A (0 1 0) slab of Ga4AlAs5 [No. 8] (4.0 Å film) was studied in PET-OMat-S (machine-learned potential), where its surface energy equals 0.47 J/m2.
Within HSE06@PBE, a (0 1 0) slab of GeSi2N4 [No. 11] (7.4 Å film) is found to have a theoretical smallest valence-to-conduction band gap at the same k-point of 2.338 eV.
Within DFT-PBE, a (11-20) slab of Cd5SSe2Te2 [No. 160] (4.5 Å film) is found to have a surface energy of 0.17 J/m2.
A (1 0 1) slab of BaCo2As2 [No. 139] (11.0 Å film) was studied in DFT-PBEsol, where its density of states within about 0.2 eV of the Fermi energy equals 0.821 states/eV per atom and its electron spin polarization in an energy window around EF equals -7.23 %.
Within DFT-PBEsol, neutral interstitial H in NaInSe2 [No. 166] (28-atom cell, from the pure elements) is found to have a ΔEf of 1.14 eV.
Within DFT-r2SCAN, neutral antisite Ru on the Ni sublattice in RuPd2NiGe2 [No. 115] (24-atom cell, from the pure elements) is found to have a ΔEf of 1.31 eV.
CoNi3GeSi3 [No. 6] was studied in PET-OMat-S (machine-learned potential), where its formation energy equals -0.43 eV atom⁻¹.
Within HSE06@PBE, neutral antisite S on the Se sublattice (site 1 of 3) in Mo2SSe3 [No. 156] (24-atom cell) is found to have a theoretical largest spacing between adjacent energy levels near the Fermi level of 1.287 eV and a theoretical HOMO-LUMO gap of 1.287 eV.
Within DFT (LDA), a (1 0 0) slab of MnFeNi2 [No. 119] (5.2 Å film) (remark: not the ground state; doubtful) is found to have a density of states within about 0.2 eV of the Fermi energy of 1.277 states/eV per atom, an electron spin polarization in an energy window around EF of -39.73 % and a maximum local spin moment of 3.358 μ_B.
Cs3SF [No. 221] was studied in SevenNet-0+D3(BJ) (machine-learned potential), where its average volume per atom equals 35.1 Å^3/atom.
Within DFT (LDA), a sheet of Si3H is found to have a cell length a of 3.812 Å and a height difference Δz between the highest and lowest atoms of 10.03 Å.
Within DFT-PBE, a (11-20) slab of Pb3SSeTe [No. 156] (4.4 Å film) is found to have an electron affinity (EA) of 3.29 eV.
Within HSE06@PBE, BaSrZr2O6 [No. 44] is found to have a theoretical electronic band gap of 5.41 eV.
Within SevenNet-l3i5 (machine-learned potential), a neutral Se vacancy defect in MgPbSeTe [No. 160] (28-atom cell, from the pure elements) is found to have a ΔEf of 2.10 eV.
Within SCAN, a (0 1 0) slab of copper germanium selenide [No. 9] (11.8 Å film) (remark: doubtful: it includes the strain energy of another functional's geometry) is found to have a surface energy of 0.42 J/m2.
A neutral H interstitial in 2H-WSe2 [P63/mmc] (under +0.8% of biaxial strain in the (0001) plane, 24-atom cell) was studied in DFT-HSE06 (remark: doubtful), where its net spin magnetisation per cell equals 0.500 μ_B and its maximum local spin moment equals 0.110 μ_B.